First-principles data

According to DFT-r2SCAN, Ni on Ge's site in GeSi3 in P-4m2 (an ordered alloy) has an unpaired-electron count n_unp at a net charge of -1 of 1 and an on-site magnetic moment of Ni in the -1 charge state, integrated over the PAW sphere of 0.29 μ_B.

At the DFT-r2SCAN level, Co on Si's site in zinc-blende GeSi in F-43m shows an unpaired-electron count n_unp at a net charge of +1 of 0.0, an unpaired-electron count n_unp at a net charge of 0 of 1, an unpaired-electron count n_unp at a net charge of -1 of 2, an on-site magnetic moment of Co in the 0 charge state, integrated over the PAW sphere of 1.22 μ_B and an on-site magnetic moment of Co in the -1 charge state, integrated over the PAW sphere of 1.60 μ_B.